Simulation summary

r2SCAN, on the structure from HSEsol, of the electrons alone, at long wavelengths predicts that Zn2SiTe4 (space group I-4) has a refractive index in r2SCAN of 2.982 and a birefringence in r2SCAN of 0.015.